DFT results

crystal, system, functional, remark, result
"hydroxylated α-cristobalite SiO2(101) (single silanols, 4.9 OH/nm²)", "surface O atom (bonded to H and Si, and to Hf of the adsorbate; donating an H bond to O; 0.1 Å above the adsorbate-free surface's top heavy atom) beside the adsorbed product of the step O-Hf(NEtMe)3* + glycol → O-Hf(NEtMe)2(OCH2CH2OH)* + HNEtMe (earlier: Hf(NEtMe)4 binds at O-H and loses NEtMe as HNEtMe), surface coverage 0.61 nm⁻²", r²SCAN+rVV10, the product may have lower forms, bond distance R(O–H) 0.99 Å; bond distance R(O–Si) 1.64 Å; interatomic distance of the O-Hf bond (substrate to adsorbate) 2.43 Å; H-bond distance between its own H and the accepting O atom 1.74 Å
amorphous Al2O3 surface with OH at an areal density of 7.2 nm⁻², "O atom (bonded to H and C, and to Al of the surface) of intact adsorbed BuOH, surface coverage 0.90 nm⁻²", r²SCAN+rVV10, "one small patch, and a learned potential made the glass; the surface is metastable, as it has a lower form", bond distance R(O–H) 0.97 Å; bond distance R(O–C) 1.46 Å; interatomic distance of the O-Al bond (adsorbate to substrate) 1.99 Å; Δz above the uppermost heavy atom of the adsorbate-free surface 0.0 Å
amorphous HfO2 surface with OH at an areal density of 6.7 nm⁻², "surface O atom (bonded to H and Hf, and to Mg of the adsorbate; 1.2 Å below the adsorbate-free surface's top heavy atom; one of 2 alike) beside intact adsorbed MgCp2, surface coverage 0.84 nm⁻²", r²SCAN+rVV10, "one small patch, and a learned potential made the glass; partly dissociated, with a bond stretched by over 18%", bond distance R(O–H) 0.98 Å; bond distance R(O–Hf) 2.03 Å; interatomic distance of the O-Mg bond (substrate to adsorbate) 2.03 Å